First-principles data

At the rVV10 level, a sheet of CaOBr in C2/m (2 layers) shows a m<sub>h</sub>* (harmonic average over directions) of 0.821 m0.